the gas-phase dissociative electron attachment e⁻ + SiF3Br → SiF3⁻ + Br by PBE0-D3(BJ)//ωB97X-D3(BJ) (remark: not checked against measurements) → thermochemical threshold E_th(0 K) 1.87 eV
Pt ad-cluster of 6 atoms on Ti(0001), putative global minimum, unreacted with the surface by DFT (PBEsol) (remark: the same calculation in r2SCAN+rVV10 missed its lab check; a larger cell may hold a lower, longer shape; the program warned about an electronic state; the slab's magnetism may be an artefact) → E_f/atom, referenced to the bulk metal -1.43 eV, E_b = (E_slab + n E_atom − E_cluster/slab)/n 7.84 eV, fragmentation energy, N → 4 + 2 atoms, both fragments adsorbed -0.04 eV, fragmentation energy, N → 3 + 3 atoms, both fragments adsorbed -0.08 eV
alpha-quartz silicon dioxide [P3221], N–H complex (N_O–H_i), charge +1, spin 1/2, about C1 symmetry, nucleus: O with 2 Si at 1.59 to 1.63 Å, 2.64 Å from the atom with the most spin by r2SCAN on HSE06 geometries (remark: in a test radical the isotropic part was over 25% off the all-electron value) → ¹⁷O A_iso -11.1 MHz, oxygen-17 anisotropic hyperfine constant b, defined by A∥ = a + 2b -7.97 MHz
Ru (hcp) bicrystal with a (1 1 -2 11) symmetric tilt boundary, rotation axis [1-100] by DFT (r2SCAN) → largest interstitial site radius, taken to the nearest atomic centre rather than the atom's surface 2.23 Å
beta-silicon nitride, N antisite on the Si site, total magnetization (μB): 1 for q = +2, 0 for q = +1 by HISS (remark: a lower electronic state was found; one vibration describes it poorly; from an extrapolated curve; such values missed their lab check) → Huang-Rhys parameter for charge state +2, from the relaxed geometry of charge state +1 48
Ga0.75Sc0.25N with 8.33% cation-site B doping in the layered-hexagonal (h-BN-type) phase, layers held planar, relaxed lattice parameters and positions (zero stress), one Ga32Sc12B4N48 SQS, no configurational averaging by r2SCAN+rVV10 → average volume per cation 22.77 Å3, c/a axial ratio 1.421
clean CoSi2(111) whose top three atomic planes are Si, Co and Si, in that order, butanethiol adsorbed, in-plane cell area 1.10 nm² by RPBE//r2SCAN+rVV10 (remark: not checked against measurements) → energy change on adsorption of the intact molecule (negative if bound) -0.16 eV
gaseous RuS⁻, quartet, anion of: ruthenium monosulfide by r2SCAN-D4//ωB97X-D3(BJ) → sextet–quartet electronic energy gap, E(sextet) − E(quartet) 0.34 eV
dissociation of adsorbed CH3C(CH3)O into adsorbed CH3CCH3 and O on the N/Ti-terminated TiN(100) surface by harmonic transition-state theory on r2SCAN+rVV10//rev-vdW-DF2 (remark: the same calculation in rev-vdW-DF2 missed its lab check on barriers) → log10 of the forward rate constant in s⁻¹ at 200 °C 4.9, log10 of the forward rate constant in s⁻¹ at 300 °C 6.4, log10 of the forward rate constant in s⁻¹ at 400 °C 7.5, log10 k_b (s⁻¹ per site, unit coverages) at 300 °C 10.5, log10 of the reactive sticking coefficient at 300 °C -0.9
hafnium dioxide [Pca21], C–vacancy complex (C_O–V_O), charge -1, spin 1/2, on the O site with 3 Hf at a mean 2.10 Å and the O site with 4 Hf at a mean 2.18 Å, about C1 symmetry, nucleus: O with 3 Hf at 2.05 to 2.17 Å, 3.74 Å from the atom with the most spin by r2SCAN on HSE06 geometries (remark: this charge is never the stable one; the electron may be partly the host's own) → electric quadrupole interaction constant eQV_zz/h of O-17 1.53 MHz, net spin within the atom's Voronoi cell 0.040 electrons
COH* → CO* + H* on the Si-terminated Mo3Si(110) surface by harmonic transition-state theory on r2SCAN+rVV10//rev-vdW-DF2 (remark: the same calculation in rev-vdW-DF2 missed its lab check on barriers) → log10 of the forward rate constant in s⁻¹ at 200 °C 9.7, log10 of the forward rate constant in s⁻¹ at 300 °C 10.2, log10 of the forward rate constant in s⁻¹ at 400 °C 10.6, log10 k_b (s⁻¹ per site, unit coverages) at 300 °C -0.3
polar orthorhombic (Pca21) HfO2 with Ta on 6.25% of the cation sites and N on 3.12% of the anion sites, unstressed, one Hf30Ta2O62N2 special quasi-random structure, single-domain, long axis labelled 1, positive 3 along the polarization relative to the fluorite parent phase by hybrid DFT (HSE06) (remark: not checked against measurements) → piezoelectric coefficient e33 -1.30 C m⁻², piezoelectric coefficient e31 -2.18 C m⁻², piezoelectric coefficient e32 -1.55 C m⁻², piezoelectric coefficient e15 -0.39 C m⁻², piezoelectric coefficient e24 0.59 C m⁻²
gas-phase reaction [Mo(OH)5]2 → 2 Mo(OH)5 by a collision-limit estimate on ωB97M(2)//PBE0-D3(BJ) (remark: not checked against measurements; a ground state's spin is unsure) → common logarithm of an upper bound on the high-pressure-limit rate constant in s⁻¹ at 200 °C 11.1, common logarithm of an upper bound on the high-pressure-limit rate constant in s⁻¹ at 300 °C 12.8
gaseous GeF2I2⁺, doublet, cation of: difluorodiiodogermane by ωB97X-D3(BJ) → stockholder (Hirshfeld) charge on Ge 0.58 e, Hirshfeld charge on each F atom -0.15 e, Hirshfeld charge on each I atom 0.36 e, Ge Hirshfeld spin population 0.01, Hirshfeld spin population ρ_spin of each F 0.00, Hirshfeld spin population ρ_spin of each I 0.50
rock salt Al0.67Sc0.33N with Ga on 50% of the cation sites, stress-free, one quasi-random Ga24Sc16Al8N48 cell by r2SCAN+rVV10 → ECN(N) 5.9, average bond length l_av of N 2.136 Å
an O vacancy with added 2 H near the interface of amorphous HfO2 on amorphous InGaZnO4, 2.4 Å into the amorphous InGaZnO4 from interface 1 by hybrid DFT (HSE06) (remark: one site in one model; includes a wider rearrangement of the stack; a lower structure may be missing; not checked against measurements) → passivation energy gain relative to 2 free H atoms (positive = bound), for charge +2 both with and without the added atoms 4.83 eV